PdTe (P42/m)
functional: r2SCAN
bulk modulus: 83 GPa

BaO$_{3}$Zn$_{2}$ (Immm, no. 71), H$_{i}$ center
functional: derived from HSE06, and from the study of a defect (r²SCAN, against HSE06's band edges)
formation energy of H⁺ at hydrogen's donor level: 1.92 eV